When SnF4 [C2/c] (at 4 GPa) is calculated with vdW-DF, the lowest q = 0 optical phonon frequency ν_opt (minus sign if imaginary) is 106.0 1/cm.